First-principles data

compound, symmetry, method, result
Br6GeRb2, "P-3m1, No. 164", DD-r²SCANH with spin-orbit coupling, "bandgap difference (lowest direct − fundamental, DD-r2SCANH) 0.06 eV"
AlHSiSr, "P3m1, No. 156", "derived from diffusion Monte Carlo on cohesion (with LDA's fixed nodes, against r²SCAN)", decrease in cohesive energy E_coh with diffusion Monte Carlo (DMC) 0.10 eV/atom
KRhS2, "R-3m, No. 166", DFT-r2SCAN, V/N 20.0 Å³ per atom
Au3Br4Rb, "C2/m, No. 12", r²SCAN+rVV10, density 6.89 g/cm³; cohesion energy 2.79 eV/atom